Computed values

iron indium selenide(101) slab [I-42m], 15.4 Å film
functional: MS-B86bl
remark: doubtful: it includes the strain energy of another functional's geometry
surface energy: 0.33 J/m²

ruthenium(III) iodide [P63/mcm], point defect Co_Ru, 1 in 6
functional: GAM
density of states within about 0.4 eV of the Fermi level: 0.884 states/eV per atom
net spin moment of the cell: 0.001 μB
largest spin moment on one atom: 0.000 μB

RuPdGa2 [Fm-3m], neutral Ga-on-Pd antisite, 32-atom cell, from the pure elements
functional: r2SCAN
defect formation energy: 2.63 eV

Al4GaCo5 [P4/mmm]
functional: r2SCAN
elastic constant C33: 332.8 GPa
elastic constant C44: 155.4 GPa
Poisson's ratio (Hill average): 0.233
longitudinal speed of sound in a polycrystal: 7.329 km/s
transverse speed of sound in a polycrystal: 4.324 km/s
elastic Debye temperature: 635.6 K

Nb2CuC [P63/mmc], (11-20) surface, 4.7 Å film
functional: N12
work function: 3.30 eV

GaTa5B2 [Fmmm], neutral point defect Ga_Ta (3-fold site), 32-atom cell
functional: BEEF-vdW
density of states within about 0.4 eV of the Fermi level: 0.488 states/eV per atom

KAsS3 [P21], neutral point defect V_As, 30-atom cell
functional: PBEsol
net spin moment of the cell: 1 μB
largest spin moment on one atom: 0.223 μB

FeTlKRbO4 [I-4]
functional: PBEsol+U
remark: not the ground state
net moment: 0.62 μB per atom

Sc2CoAs [Amm2], P substituting for As, 1 in 6
functional: r2SCAN+rVV10
density of states within about 0.4 eV of the Fermi level: 0.672 states/eV per atom

Hg3BeS4 [I-42m]
functional: HSE06
energy of formation: -0.45 eV per atom

palladium [Fm-3m], point defect Re_Pd, 12.5% Re
functional: WC
remark: doubtful
net spin moment of the cell: 0.002 μB

Pt3S2Se4, point defect Cl_Se (site 1 of 2) in a sheet, 1 in 12
functional: PBEsol
substitution energy: 0.44 eV